trigonal ordered Sr₀.₂₅Ca₀.₇₅Mg₂ (P3m1, no. 156) was studied in r2SCAN (remark: doubtful), where its DOS near EF (about ±0.4 eV) equals 0.678 states/eV per atom.
Al(Ga) in B2 IrGa (1 in 16) was studied in PET-OMat-S (machine-learned potential), where its substitution energy equals -1.1 eV.
Within PBEsol, the (001) surface of Pt3Ag2 (C2/m) (9.0 Å film) is found to have a DOS near EF (about ±0.2 eV) of 0.869 states/eV per atom.
Within PBEsol, Cl(P) in ThCr2Si2-type LaCo₂P₂ (10% Cl) is found to have a DOS near EF (about ±0.4 eV) of 0.794 states/eV per atom.